r2SCAN ΔSCF on r2SCAN+rVV10 geometries gives a surface Mo atom (bonded to 10 Mo, and to C of the adsorbate; level with the adsorbate-free surface's top heavy atom; one of 2 alike) beside intact adsorbed CpH on clean Mo(110) (adsorbate coverage of 0.89 per nm²) (remark: its lab check passed, but had no case like this) a binding energy of the Mo 3d5/2 photoemission line (zero at the Fermi level, calibrated using one measured line) of 227.67 eV, a Mo 3d5/2 chemical shift referenced to the substrate's own Mo 3d5/2 line of -0.22 eV, an initial-state part of BE(Mo 3d5/2) − BE(substrate Mo 3d5/2) of -0.10 eV and a Mo 3d5/2 XPS shift due to final-state effects, measured from the substrate's own peak of -0.12 eV.